DFT results

Calculations on an N atom (in H3N2Ru; bonded to 2 H, N and Ru) of the adsorbed product of the step O-Ru(C5H5)* + N2H4 → O-Ru(NHNH2)* + CpH (earlier: RuCp2 binds at O-H and loses Cp as CpH) on α-cristobalite SiO2(101) surface with 4.9 single silanol groups per nm² (0.61 nm⁻² coverage) with PBEsol ΔSCF on r2SCAN+rVV10 geometries (remark: not checked against measurements; the product may have lower forms) yield a core-level N 1s binding-energy shift (relative to N bonded to 2 H and N in gaseous N2H4) of 1.41 eV. Calculations on an N atom (in C3H8N; bonded to 2 C, and to Si of the surface) of the adsorbed product of the step Hf(NEtMe)4 → Hf(NEtMe)3* + NEtMe* on pristine (0001) facet of β-phase Si3N4 (0.67 nm⁻² coverage) with r2SCAN ΔSCF on r2SCAN+rVV10 geometries (remark: not checked against measurements; the surface is metastable, as it has a lower form; the product may have lower forms) yield a core-level N 1s binding-energy shift (relative to N bonded to 2 C and Hf in gaseous Hf(NEtMe)4) of 0.65 eV, an initial-state part of the N 1s shift (relative to N bonded to 2 C and Hf in gaseous Hf(NEtMe)4) of 1.40 eV and a final-state (screening) part of the N 1s shift (relative to N bonded to 2 C and Hf in gaseous Hf(NEtMe)4) of -0.75 eV. Calculations on an N atom (in C4H12N2Si; bonded to 2 C and Si, and to Ru of the surface) of reacted SiH2(NMe2)2 (split into C4H13N2Si (on Ru) and H (on Ru)) on pristine ruthenium (0001) substrate (0.99 nm⁻² coverage) with PBEsol ΔSCF on r2SCAN+rVV10 geometries (remark: not checked against measurements; other products may be lower) yield a core-level N 1s binding-energy shift (relative to N bonded to 2 C and Si in gaseous SiH2(NMe2)2, after adding the adsorbate-free surface's work function) of 0.04 eV. With PBEsol ΔSCF on r2SCAN geometries, we obtain for the N-S pair (N(i)–S(O)) in baddeleyite-type hafnium oxide (charge -3, on the O site with 3 Hf at 2.04 to 2.14 Å, atom: N with 4 Hf at 2.06 to 2.16 Å and 3 O at 2.41 to 2.59 Å, part of the defect) (remark: such values missed their lab check) a core-level N 1s binding-energy shift (relative to N on O's site at charge -1) of -0.61 eV. With PBEsol ΔSCF on r2SCAN geometries, we obtain for the P-P pair (P(N)–P(N)) in hexagonal gallium nitride (charge 0, atom: N with 4 Ga at 1.92 to 1.95 Å, 3.3 Å from the defect) (remark: such values missed their lab check) a core-level N 1s binding-energy shift (relative to the perfect crystal) of -0.09 eV.